compound	system	functional	remark	result
Ta(NH2)Br5* → Ta(NH)Br5* + H* on the N-terminated ε-TaN(10-11) surface	-	rev-vdW-DF2	a lower path, on which other bonds change too, may exist; the barrier may be far too high, as the path may not begin at the reactant's lowest pose	N-H distance in the transition state (breaking bond) 1.26 Å; magnitude of the transition state's imaginary frequency (rigid slab) 1216 cm-1; net Bader charge on the adsorbate in the transition state -0.91 e; zero-point correction to the forward barrier -0.11 eV
NH2(a) + O(a) → NH(a) + OH(a) step at the silicon-terminated (011) plane of IrSi (indexed with b < a < c)	-	rev-vdW-DF2	-	N-H distance in the transition state (breaking bond) 1.30 Å; H-O distance in the transition state (forming bond) 1.24 Å; magnitude of the transition state's imaginary frequency (rigid slab) 1128 cm-1; net Bader charge on the adsorbate in the transition state -1.89 e; zero-point correction to the forward barrier -0.08 eV
CH2NH* → CH2N* + H* on Cu(111)	-	rev-vdW-DF2	-	N-H distance in the transition state (breaking bond) 1.52 Å; magnitude of the transition state's imaginary frequency (rigid slab) 1227 cm-1; net Bader charge on the adsorbate in the transition state -0.37 e; zero-point correction to the forward barrier -0.22 eV
NH3* → NH2* + H* on Ni(111)	-	rev-vdW-DF2	-	N-H distance in the transition state (breaking bond) 1.50 Å; magnitude of the transition state's imaginary frequency (rigid slab) 1076 cm-1; net Bader charge on the adsorbate in the transition state -0.13 e; zero-point correction to the forward barrier -0.18 eV
the reaction Mo(NH2)Cl* → Mo(HCl)(NH)* on Mo/N-terminated β-Mo2N(001)	-	rev-vdW-DF2	-	N-H distance in the transition state (breaking bond) 2.18 Å; Cl-H distance in the transition state (forming bond) 1.33 Å; magnitude of the transition state's imaginary frequency (rigid slab) 377 cm-1; net Bader charge on the adsorbate in the transition state -0.27 e; zero-point correction to the forward barrier -0.18 eV
the reaction CH3NH* → CH3N* + H* on Si-terminated MnP-type RhSi(011) (axes b < a < c)	-	rev-vdW-DF2	-	N-H distance in the transition state (breaking bond) 1.61 Å; magnitude of the transition state's imaginary frequency (rigid slab) 944 cm-1; net Bader charge on the adsorbate in the transition state -0.87 e; zero-point correction to the forward barrier -0.22 eV
the reaction NH3* → NH2* + H* on Ru(0001) precovered with 9.8 NH per nm²	1.02 nm² cell	rev-vdW-DF2	the layer rearranges into a higher form than its reference, and a lower one may exist	N-H distance in the transition state (breaking bond) 1.54 Å; magnitude of the transition state's imaginary frequency (rigid slab) 1103 cm-1; net Bader charge on the adsorbate in the transition state -0.33 e; zero-point correction to the forward barrier -0.27 eV
the reaction CH3NH2* → CH3NH* + H* on Rh(111)	-	rev-vdW-DF2	-	N-H distance in the transition state (breaking bond) 1.65 Å; magnitude of the transition state's imaginary frequency (rigid slab) 978 cm-1; net Bader charge on the adsorbate in the transition state -0.11 e; zero-point correction to the forward barrier -0.28 eV
the reaction NH3* + Cl* → NH2* + HCl* on Si-terminated CoSi2(111)	-	rev-vdW-DF2	-	N-H distance in the transition state (breaking bond) 1.91 Å; H-Cl distance in the transition state (forming bond) 1.33 Å; magnitude of the transition state's imaginary frequency (rigid slab) 111 cm-1; net Bader charge on the adsorbate in the transition state -0.71 e; zero-point correction to the forward barrier -0.15 eV
decomposition of chemisorbed or physisorbed NH2NH to surface-bound NHNH and H on N/Ti-terminated TiN(100)	-	rev-vdW-DF2	-	N-H distance in the transition state (breaking bond) 1.39 Å; magnitude of the transition state's imaginary frequency (rigid slab) 1189 cm-1; net Bader charge on the adsorbate in the transition state -0.49 e; zero-point correction to the forward barrier -0.15 eV
reaction NH* → H* + N* on Si/Ti-terminated C54-TiSi2(131) (axes a < b < c)	-	rev-vdW-DF2	-	N-H distance in the transition state (breaking bond) 1.40 Å; magnitude of the transition state's imaginary frequency (rigid slab) 1383 cm-1; net Bader charge on the adsorbate in the transition state -1.67 e; zero-point correction to the forward barrier -0.15 eV
dissociation of adsorbed CH3C(CH2)NH into CH3C(CH2)N* and H* on Si-terminated NiSi2(111)	-	rev-vdW-DF2	-	N-H distance in the transition state (breaking bond) 1.50 Å; magnitude of the transition state's imaginary frequency (rigid slab) 1389 cm-1; net Bader charge on the adsorbate in the transition state -1.29 e; zero-point correction to the forward barrier -0.21 eV
conversion of surface-bound N(CH3)2 and N2H4 into surface-bound HN(CH3)2 and NH2NH on Mo(110)	-	rev-vdW-DF2	-	N-H distance in the transition state (breaking bond) 1.22 Å; N-H distance in the transition state (forming bond) 1.38 Å; magnitude of the transition state's imaginary frequency (rigid slab) 823 cm-1; net Bader charge on the adsorbate in the transition state -0.53 e; zero-point correction to the forward barrier -0.11 eV
the reaction HN(CH3)2* → N(CH3)2* + H* on Al/Rh-terminated RhAl(110)	-	rev-vdW-DF2	-	N-H distance in the transition state (breaking bond) 1.67 Å; magnitude of the transition state's imaginary frequency (rigid slab) 480 cm-1; net Bader charge on the adsorbate in the transition state -0.52 e; zero-point correction to the forward barrier -0.26 eV
surface step CH2NH(ads) → CH2N(ads) + H(ads) on CsCl-structured RuSi(110) with mixed Ru/Si termination	-	rev-vdW-DF2	-	N-H distance in the transition state (breaking bond) 1.38 Å; magnitude of the transition state's imaginary frequency (rigid slab) 1133 cm-1; net Bader charge on the adsorbate in the transition state -0.86 e; zero-point correction to the forward barrier -0.17 eV
NH_ads + O_ads -> OH_ads + N_ads on Al3Ti(110) (Al-terminated)	-	rev-vdW-DF2	-	N-H distance in the transition state (breaking bond) 1.51 Å; H-O distance in the transition state (forming bond) 1.12 Å; magnitude of the transition state's imaginary frequency (rigid slab) 562 cm-1; net Bader charge on the adsorbate in the transition state -3.06 e; zero-point correction to the forward barrier -0.11 eV
the reaction CNH* → CN* + H* on Al/Ni-terminated NiAl(110) precovered with 6.4 CN per nm²	0.94 nm² cell	rev-vdW-DF2	the layer rearranges into a higher form than its reference, and a lower one may exist	N-H distance in the transition state (breaking bond) 1.44 Å; magnitude of the transition state's imaginary frequency (rigid slab) 1120 cm-1; net Bader charge on the adsorbate in the transition state -0.68 e; zero-point correction to the forward barrier -0.16 eV
the reaction NH* + O* → OH* + N* on Ni-terminated δ-Ni2Si(100) (axes b < a < c)	-	rev-vdW-DF2	-	N-H distance in the transition state (breaking bond) 1.48 Å; H-O distance in the transition state (forming bond) 1.11 Å; magnitude of the transition state's imaginary frequency (rigid slab) 377 cm-1; net Bader charge on the adsorbate in the transition state -2.26 e; zero-point correction to the forward barrier -0.10 eV
MoSi2(10-11) surface reaction CNH2* → CNH* + H* (hexagonal crystal structure, Si-terminated slab)	-	rev-vdW-DF2	the barrier may be too low, as DFT didn't follow the whole path	N-H distance in the transition state (breaking bond) 1.49 Å; magnitude of the transition state's imaginary frequency (rigid slab) 927 cm-1; net Bader charge on the adsorbate in the transition state -1.64 e; zero-point correction to the forward barrier -0.20 eV
surface reaction NH3(ads) + I(ads) → NH2(ads) + HI(ads) on Co/Si-terminated CoSi(100)	-	rev-vdW-DF2	-	N-H distance in the transition state (breaking bond) 1.78 Å; H-I distance in the transition state (forming bond) 1.72 Å; magnitude of the transition state's imaginary frequency (rigid slab) 405 cm-1; net Bader charge on the adsorbate in the transition state -0.55 e; zero-point correction to the forward barrier -0.19 eV
decomposition of chemisorbed or physisorbed CH3CH(CH3)NH to surface-bound CH3CH(CH3)N and H on Ni/Si-terminated NiSi(111)	-	rev-vdW-DF2	-	N-H distance in the transition state (breaking bond) 1.48 Å; magnitude of the transition state's imaginary frequency (rigid slab) 1411 cm-1; net Bader charge on the adsorbate in the transition state -1.27 e; zero-point correction to the forward barrier -0.18 eV
the reaction NHNH* → NHN* + H* on W(110)	-	rev-vdW-DF2	-	N-H distance in the transition state (breaking bond) 1.46 Å; magnitude of the transition state's imaginary frequency (rigid slab) 1218 cm-1; net Bader charge on the adsorbate in the transition state -1.27 e; zero-point correction to the forward barrier -0.18 eV
the reaction CH3NH* → CH3N* + H* on Co(0001)	-	rev-vdW-DF2	-	N-H distance in the transition state (breaking bond) 1.32 Å; magnitude of the transition state's imaginary frequency (rigid slab) 941 cm-1; net Bader charge on the adsorbate in the transition state -0.55 e; zero-point correction to the forward barrier -0.19 eV
decomposition of chemisorbed or physisorbed HN(CH3)2 to surface-bound N(CH3)2 and H on Al/Co-terminated CoAl(110)	-	rev-vdW-DF2	-	N-H distance in the transition state (breaking bond) 1.40 Å; magnitude of the transition state's imaginary frequency (rigid slab) 1044 cm-1; net Bader charge on the adsorbate in the transition state -0.40 e; zero-point correction to the forward barrier -0.22 eV